{"compound": "Cd4PbSTe4", "space_group": "#160", "method": "PET-OMAD-S (machine-learned potential)", "C11 [GPa]": 47.97, "C12 [GPa]": 33.09, "C13 [GPa]": 27.24, "C33 [GPa]": 69.97, "C44 [GPa]": -11.84}